Mg3P2 (R-3c) was studied in r2SCAN shifted to the HSE06 gap, where its real part of the refractive index at 589 nm with the electric field perpendicular to c equals 3.00 and its real part of the refractive index for E ∥ c at 589 nm equals 3.04.

Within r²SCAN, K2Cu(SeO3)2 (C2/m) is found to have an electron effective mass m* of 9.80 m_0.

Cs2NbO4H (#36) was studied in r²SCAN, where its energy separation between the two highest valence bands equals 0.00 eV.

Mg7Ag2Au2 (#44) was studied in r²SCAN, where its Bader partial charge averaged over Mg sites equals 1.50 e, its Bader partial charge averaged over Ag sites equals -1.93 e and its Bader partial charge averaged over Au sites equals -3.30 e.

Within r2SCAN+rVV10, C12H6KN4O2S (P21/m) is found to have a ⟨V_Bader⟩(K) of 20.5 Å3, a ⟨V_Bader⟩(C) of 9.2 Å3, a ⟨V_Bader⟩(O) of 18.9 Å3, a ⟨V_Bader⟩(N) of 16.5 Å3, a ⟨V_Bader⟩(H) of 6.9 Å3 and a ⟨V_Bader⟩(S) of 4.8 Å3.

SrLaC4 (#12) was studied in r²SCAN, where its compression modulus equals 73 GPa.

Within r²SCAN, Sr2Pt3In5 (#36) is found to have a compression modulus of 77 GPa.

Within r2SCAN+rVV10, FrK4Br5 (#71) is found to have an atomic volume of 38.3 A^3/atom.